1. H/Ge(110) at a coverage of one H on every top-layer Ge atom, etch step (*Ge)GeF3 → *GeF + GeF2(g) (GeF2 leaving; once the site has reacted with 2 HF), A_cell = 1.36 nm²: r2SCAN+rVV10 Ge-F distance at the transition state (a bond that the reaction forms) 2.48 Å, scissile Ge–F bond length in the transition structure 1.89 Å, scissile Ge–Ge bond length in the transition-state geometry 2.98 Å